Simulation summary

With ωB97M-V//ωB97X-D3(BJ), we obtain for gaseous RhO(OH) (name: hydroxooxorhodium) a Rh 4d character of the orbital vacated on vertical ionization of 44 %, an O 2p character of the orbital vacated on vertical ionization of 27 %, a Rh 5s character of the orbital vacated on vertical ionization of 25 %, a fraction of the vertically ionized orbital outside the occupied free-atom shells of 4 % and a √⟨r²⟩ of the orbital emptied upon vertical ionization of 1.4 Å. Calculations on gaseous Rh(C2H4)(CO) (name: carbonyl(ethylene)rhodium) with ωB97M-V//ωB97X-D3(BJ) yield a Rh 4d character of the orbital vacated on vertical ionization of 98 % and a √⟨r²⟩ of the orbital emptied upon vertical ionization of 1.0 Å.